Calculated properties

Rb2TaF2Br4 (C2/m), Te substituting for Br (site 2 of 2), 1 in 16 by HSE06 -> substitution energy 0.99 eV
MgLu2TiO6 (P21/c), substitutional iron impurity at the titanium site, 1 in 4 by PBEsol (remark: doubtful) -> substitution energy 5.87 eV
Ba3Mg2Al7 (R-3m), substitutional mercury impurity at the aluminum site (6-fold site), 1 in 28 by r2SCAN (remark: doubtful) -> substitution energy -0.20 eV
CuBC4N4 (P-43m), Pt substituting for Cu, 1 in 4 by PET-OMat-S+D3(BJ) (machine-learned potential) -> substitution energy 1.47 eV
AgBi2Se3Cl (P21/m), S substituting for Cl, 1 in 4 by r2SCAN+rVV10 (remark: doubtful: it includes the strain energy of another functional's geometry) -> substitution energy 1.98 eV
CaMnRuSi2 (I-4m2), Ga substituting for Si, 1 in 10 by HSE06 (remark: doubtful: it includes the strain energy of another functional's geometry) -> substitution energy 0.71 eV
wurtzite-derived zinc silicon nitride, substitutional antimony impurity at the silicon site, 1 in 8 by MACE-MPA-0 (machine-learned potential) -> substitution energy 5.17 eV
IrGe4 (P3121), substitutional platinum impurity at the germanium site (site 2 of 3), 1 in 24 by r2SCAN+rVV10+SOC -> substitution energy 0.12 eV